{"formula": "clean MgO(100) surface", "case": "N atom (bonded to 2 C and Zr) of intact adsorbed Zr(NEtMe)4, adsorbed at a surface density of 0.71 × 10¹⁴ per cm²", "xc": "r2SCAN ΔSCF on r2SCAN+rVV10 geometries", "remark": "its lab check passed, but had no case like this", "N 1s binding energy (referenced to the vacuum level of the adsorbate-free surface, calibrated to one measured line) [eV]": 401.75}
{"formula": "Mo (110), bare", "case": "reaction TaCl5 → TaCl4* + Cl* at a full inhibitor layer of butanethiol (bound by BuSH → C4H9S* + ½ H2; 5.9 per nm²), cell footprint 1.54 nm², gas pressure set to 10 Pa", "xc": "transition-state theory on rev-vdW-DF2//r2SCAN+rVV10", "remark": "not checked against measurements; from a constrained structure, not a true saddle; its electronic state is in doubt; the inhibitors move aside, over an unknown barrier; the top may be a constrained point on the way into the layer; with estimated vibrations", "log10 of the rate constant from the adsorbed state in s⁻¹ at 400 °C": -13.1}
{"formula": "prereactive complex in the gas-phase abstraction reaction of Al(CH₃)₂Cl with CH₃ forming Al(CH₃)₂ and CH₃Cl", "case": "doublet spin state", "xc": "PBE0-D3(BJ)//ωB97X-D3(BJ)", "remark": "not checked against measurements", "ΔH(298 K) relative to separated reactants [kJ mol⁻¹]": -33.0}
{"formula": "clean TiN(100) surface", "case": "reaction MoOF4 → MoOF3* + F* at a full inhibitor layer of aniline (bound by aniline → C6H6N* + ½ H2; 4.5 per nm²), supercell area of 1.78 nm²", "xc": "r2SCAN+rVV10", "remark": "not checked against measurements; other bonds change too; the inhibitors move aside, over an unknown barrier", "reaction energy to the adsorbed products, relative to the separated reactants [eV]": -3.43}